r2SCAN meta-GGA gives a Zn atom (bonded to 4 O; 3.18 Å from the defect) at an O vacancy (charge +2; the missing O was bonded to 2 In and 2 Zn; nearest metals In at 2.0 Å, Zn at 2.4 Å, In at 2.5 Å, Zn at 3.2 Å and Zn at 3.3 Å) in a-In–Ga–Zn–O with cation ratio In:Ga:Zn = 1:1:2 (remark: such values missed their lab check; a learned potential made the glass; includes a lasting rearrangement of the glass) a ⁶⁷Zn NMR quadrupolar coupling parameter C_Q of -10.4 MHz and an EFG asymmetry parameter η of 0.89.

HSE06 on r2SCAN geometries gives a Zn atom (bonded to 4 O; 3.52 Å from the defect) at interstitial H (charge -1; as H on metal; nearest metals Ga at 1.6 Å, In at 2.1 Å, Zn at 2.6 Å, Zn at 3.2 Å and Zn at 3.3 Å) in amorphous phase of InGaZnO4 (3 K/ps quench) (remark: such values missed their lab check; a learned potential made the glass; usually not the lowest form at this charge; includes a lasting rearrangement of the glass) a ⁶⁷Zn NMR quadrupolar coupling parameter C_Q of -22.9 MHz.

r2SCAN meta-GGA gives a Zn atom (bonded to 4 O; 3.19 Å from the defect) at interstitial H (charge -1; as H on metal; nearest metals Zn at 1.8 Å, In at 2.0 Å, In at 2.1 Å, Zn at 3.2 Å and In at 3.3 Å) in a-In–Ga–Zn–O with cation ratio In:Ga:Zn = 10:1:1 (remark: such values missed their lab check; a learned potential made the glass; usually not the lowest form at this charge) a ⁶⁷Zn NMR quadrupolar coupling parameter C_Q of -6.5 MHz and an EFG asymmetry parameter η of 0.86.

LAK on r2SCAN geometries gives a Zn atom (bonded to 4 O; 3.37 Å from the defect) at interstitial H (charge +1; as a hydroxyl; nearest metals Zn at 2.3 Å, Zn at 2.4 Å, Zn at 2.4 Å, Zn at 2.6 Å and Zn at 2.7 Å) in a-In–Ga–Zn–O with cation ratio In:Ga:Zn = 1:1:4 (remark: such values missed their lab check; a learned potential made the glass; includes a lasting rearrangement of the glass) a ⁶⁷Zn NMR quadrupolar coupling parameter C_Q of 43.3 MHz.

r2SCAN meta-GGA gives a Zn atom (bonded to 4 O; 3.71 Å from the defect) at an O vacancy holding one H (charge +1; as H on metal; the missing O was bonded to 2 Ga and 2 Zn; nearest metals Ga at 1.7 Å, Zn at 2.5 Å, Zn at 2.7 Å, Zn at 3.4 Å and Ga at 3.6 Å) in non-crystalline Ga-Zn oxide of metal composition Ga:Zn = 1:2 (remark: such values missed their lab check; a learned potential made the glass; includes a lasting rearrangement of the glass) a ⁶⁷Zn NMR quadrupolar coupling parameter C_Q of 18.8 MHz and an EFG asymmetry parameter η of 0.87.

r2SCAN meta-GGA gives a Zn atom (bonded to 4 O; 3.85 Å from the defect) at an O vacancy (charge +2; the missing O was bonded to 3 In and 1 Zn; nearest metals In at 2.1 Å, Zn at 2.1 Å, In at 2.3 Å, In at 2.7 Å and In at 3.3 Å) in amorphous In-Ga-Zn oxide (In:Ga:Zn = 2:1:2) (remark: such values missed their lab check; a learned potential made the glass) a ⁶⁷Zn NMR quadrupolar coupling parameter C_Q of 18.3 MHz and an EFG asymmetry parameter η of 0.34.

r2SCAN with semicore states predicts that a Zn atom (bonded to 4 O at 1.94 to 1.98 Å) in non-crystalline In-Zn oxide of metal composition In:Zn = 1:3 (defect-free, quenched sample 1) (remark: such values missed their lab check; a learned potential made the glass) has a ⁶⁷Zn NMR quadrupolar coupling parameter C_Q of -11.7 MHz.

HSE06 on r2SCAN geometries gives a Zn atom (bonded to 4 O at 1.87 to 2.08 Å) in a-In–Ga–Zn–O with cation ratio In:Ga:Zn = 3:1:2 (defect-free, quenched sample 4) (remark: such values missed their lab check; a learned potential made the glass) a ⁶⁷Zn NMR quadrupolar coupling parameter C_Q of 22.2 MHz.

r2SCAN meta-GGA gives a Zn atom (bonded to 5 O; to 4 O without the defect; 2.17 Å from the defect) at an O vacancy (charge +2; the missing O was bonded to 1 Ga and 3 Zn; nearest metals Ga at 2.1 Å, Zn at 2.2 Å, Zn at 2.2 Å, Zn at 2.2 Å and Ga at 3.0 Å) in non-crystalline Ga-Zn oxide of metal composition Ga:Zn = 1:1 (remark: such values missed their lab check; a learned potential made the glass; includes a lasting rearrangement of the glass) a ⁶⁷Zn NMR quadrupolar coupling parameter C_Q of 28.4 MHz and an EFG asymmetry parameter η of 0.17.

r2SCAN meta-GGA predicts that a Zn atom (bonded to 5 O; to 4 O without the defect; 3.98 Å from the defect) at an O vacancy holding one H (charge +1; as H on metal; the missing O was bonded to 2 Ga and 1 Zn; nearest metals Ga at 1.7 Å, Zn at 1.8 Å, Ga at 3.0 Å, Zn at 3.5 Å and Zn at 3.5 Å) in amorphous Ga-Zn oxide (Ga:Zn = 1:5) (remark: such values missed their lab check; a learned potential made the glass; includes a lasting rearrangement of the glass) has a ⁶⁷Zn NMR quadrupolar coupling parameter C_Q of -11.5 MHz and an EFG asymmetry parameter η of 0.47.

HSE06 on r2SCAN geometries predicts that a Zn atom (bonded to 4 O at 1.92 to 2.12 Å) (the lower in coupling of 2 such) in non-crystalline In-Zn oxide of metal composition In:Zn = 1:5 (defect-free, quenched sample 1) (remark: such values missed their lab check; a learned potential made the glass; the sign means little, as η is near 1) has a ⁶⁷Zn NMR quadrupolar coupling parameter C_Q of -19.6 MHz.

HSE06 on r2SCAN geometries predicts that a Zn atom (bonded to 4 O; 3.56 Å from the defect) at interstitial H (charge -1; as H on metal; nearest metals Zn at 1.6 Å, In at 2.2 Å, Ga at 2.2 Å, Ga at 3.3 Å and Zn at 3.6 Å) in a-In–Ga–Zn–O with cation ratio In:Ga:Zn = 1:2:1 (remark: such values missed their lab check; a learned potential made the glass; usually not the lowest form at this charge; includes a lasting rearrangement of the glass) has a ⁶⁷Zn NMR quadrupolar coupling parameter C_Q of -10.6 MHz.